Simulation summary

crystal  symmetry  system  functional  result
bcc elemental tantalum  -  neutral vacancy, 32-atom simulation cell  DFT (PBEsol)  electronic density of states near the Fermi level (within about 0.4 eV) 1.173 states/eV per atom
trigonal TiMo2NbS8  P3m1  iron at the molybdenum position (site 2 of 2), substitution level 1/6  vdW-DF-cx  electronic density of states near the Fermi level (within about 0.4 eV) 0.423 states/eV per atom; spin polarization around the Fermi energy 15.14 %; total magnetization of the cell 1.626 μB; maximum site-projected spin moment 1.162 μB